First-principles data

orthorhombic PdPtSi (Amm2), (010)-oriented surface, 3.7 Å slab by r2SCAN meta-GGA → workfunction 4.8 eV
orthorhombic Rh₂B (Pnnm), (001)-oriented surface, 4.7 Å slab by HISS+SOC → workfunction 5.0 eV
monoclinic NiCoZr₂ (P2₁/m), (010)-oriented surface, 8.0 Å slab by TASK → workfunction 3.5 eV
monoclinic AgBa₄Ge (C2/c), (001)-oriented surface, 12.3 Å slab by rev-vdW-DF2 → workfunction 2.5 eV
trigonal In₂AuNiPd (P3m1), (112̄0)-oriented surface, 4.3 Å slab by DFT (PBEsol) → workfunction 4.5 eV
PdNi2Sn4 (R-3m), (0001) surface, 8.9 Å film by HSE06 hybrid DFT → workfunction 3.9 eV
CuNiS₄, P at the S position (PS) (site 2 of 2) in a sheet, site fraction 1/24 by AM05 → workfunction 5.0 eV
full-Heusler HfNi2Sn (Fm-3m), (110) surface, 11.0 Å film by r2SCAN meta-GGA → workfunction 4.2 eV
AuPdCa₂, (010) slab, ~9 Å thick, indexed on the ordered crystal's axes, outermost Au replaced by Zn by HISS+SOC → workfunction 3.1 eV
orthorhombic Pt₃BaAs (Cmcm), (110)-oriented surface, 10.9 Å slab by HSE06 hybrid DFT → workfunction 3.4 eV
ZrRh5In4 (P4/mmm), (110) surface, 6.9 Å film by DFT (PBEsol) → workfunction 4.7 eV
hexagonal Ag₂Ba (P6/mmm), (112̄0)-oriented surface, 9.6 Å slab by optB88-vdW → workfunction 3.2 eV
Ta2Co2Al (P4/mbm), (100) surface, 6.8 Å film by r2SCAN meta-GGA → workfunction 4.2 eV
VS (Pnma), (110) surface, 6.9 Å film by vdW-DF-cx → workfunction 4.0 eV
orthorhombic Zn₂Ba (Imma), (110)-oriented surface, 6.3 Å slab by AM05 → workfunction 1.2 eV
YNiSiN, (100) film, about 7 Å thick (on the ordered crystal's own axes) by DFT (PBEsol) → workfunction 3.6 eV
VPd (Pnma), (100) surface, 13.8 Å film by DFT (PBEsol) (remark: doubtful) → workfunction 4.6 eV
MgRuRhSi (F-43m), (110) surface, 8.4 Å film by HSE06 hybrid DFT → workfunction 4.2 eV
SrZn2, (10-11) film, about 14 Å thick, with Ca for the outermost Sr by HISS → workfunction 2.9 eV
ZrAuAl2, (001) film, about 13 Å thick (on the ordered crystal's own axes), with Sn for the outermost Al by r2SCAN meta-GGA → workfunction 4.6 eV
orthorhombic WRuO₅ (Pmma), (100)-oriented surface, 9.6 Å slab by mBEEF → workfunction 4.8 eV
Sr₂Sb₂Te, (101) slab, ~12 Å thick, indexed on the ordered crystal's axes, outermost Sb replaced by Nb by HSE06 hybrid DFT → workfunction 2.7 eV
Hf4InSn (P4/mcc), (101) surface, 4.3 Å film by DFT (PBEsol) → workfunction 4.2 eV
AlNi₄, (001) slab, with a thickness of about 7 Å by r2SCAN meta-GGA (remark: doubtful: a missing or small moment may come from starting with too little spin, or none) → workfunction 4.8 eV